Simulation summary

CaScIrO<sub>6</sub> in #163, (0001) surface, outermost layer Ca, subsurface 3 O by r2SCAN meta-GGA → work function 5.71 eV
La2Rh3Ir in R-3m, (01-12) surface, ending in half a plane of Rh over La by r2SCAN meta-GGA → work function 3.32 eV
Zr4GaC3 in P63/mmc, (0001) surface, ending in Zr over C by r2SCAN meta-GGA → work function 4.57 eV
HoTi<sub>2</sub>Ga<sub>4</sub> in #139, (110) surface, outermost layer HoGa<sub>2</sub>, subsurface Ga by r2SCAN meta-GGA → work function 3.96 eV
thiospinel CoRh2S4 in Fd-3m, (100) surface, ending in Co over 2 S by r2SCAN meta-GGA → work function 5.24 eV
TaRuPd<sub>2</sub> in #123, (100) surface, outermost layer half a plane of RuPd, subsurface TaPd by r2SCAN meta-GGA → work function 4.24 eV
Ho<sub>5</sub>Sb<sub>3</sub> in #193, (0001) surface, outermost layer 2 Ho, subsurface Ho<sub>3</sub>Sb<sub>3</sub> by r2SCAN+rVV10 → work function 3.10 eV
HfTi<sub>2</sub>Pd<sub>4</sub>Sb<sub>4</sub> in #121, (001) surface, outermost layer half a plane of Pd, subsurface Sb by r2SCAN meta-GGA → work function 4.17 eV
Mg<sub>4</sub>Ag<sub>3</sub> in #139, (101) surface, outermost layer half a plane of Ag, subsurface Ag and Mg by r2SCAN meta-GGA → work function 3.77 eV
SrLa<sub>3</sub>Cr<sub>4</sub>O<sub>12</sub> in #8, (110) surface, outermost layer 2 O, subsurface O, SrLaCr<sub>2</sub>, O, 2 O, 2 O and O by r2SCAN meta-GGA → work function 4.79 eV
CaAuGa in Pnma, (100) surface, ending in half a plane of Ca over Ca by r2SCAN meta-GGA → work function 2.57 eV
Sm<sub>2</sub>Co<sub>5</sub>Ga<sub>2</sub> in #166, (0001) surface, outermost layer Sm, subsurface 3 Co by r2SCAN meta-GGA → work function 2.19 eV
pyrochlore iridate Y<sub>2</sub>Ir<sub>2</sub>O<sub>7</sub>, (111) surface, outermost layer 3 O, subsurface YIr<sub>3</sub> by r2SCAN meta-GGA → work function 3.75 eV
Cu<sub>2</sub>HgIn<sub>2</sub>S<sub>5</sub> in #8, (001) surface, outermost layer Cu, subsurface S by r2SCAN meta-GGA → work function 4.76 eV
rock-salt VN in #225, (111) surface, outermost layer half a plane of V, subsurface N by r2SCAN meta-GGA → work function 3.83 eV; vs lab value: VN (Fm-3m): work function 3.56 eV
Ti<sub>2</sub>CrPt in #123, (100) surface, outermost layer CrPt, subsurface 2 Ti by r2SCAN meta-GGA → work function 4.25 eV
Ta12NbO33 in C2, (001) surface, ending in O over Ta by r2SCAN meta-GGA → work function 6.31 eV
ZrPd2 in I4/mmm, (001) surface, ending in Pd over Zr by r2SCAN meta-GGA → work function 4.49 eV
BaCu<sub>8</sub>P<sub>4</sub> in #87, (310) surface, outermost layer Cu, subsurface Cu and Cu by r2SCAN meta-GGA → work function 4.25 eV
GdRhSi in #62, (001) surface, outermost layer half a plane of Si, subsurface half a plane of Rh, half a plane of Rh, half a plane of Si and Gd by r2SCAN meta-GGA → work function 3.93 eV
GdB12 in Fm-3m, (110) surface, ending in half a plane of GdB2 over 5 B by r2SCAN meta-GGA → work function 4.02 eV
Sr<sub>2</sub>MnO<sub>3</sub>Cl in #129, (001) surface, outermost layer Cl, subsurface Sr by r2SCAN meta-GGA → work function 4.78 eV
AuSn4 in I41/a, (101) surface, ending in half a plane of Sn over Sn, Sn, Sn and Au by r2SCAN meta-GGA → work function 4.24 eV
half-Heusler MgPdSb, (100) surface, outermost layer half a plane of Pd, subsurface MgSb by r2SCAN meta-GGA → work function 4.30 eV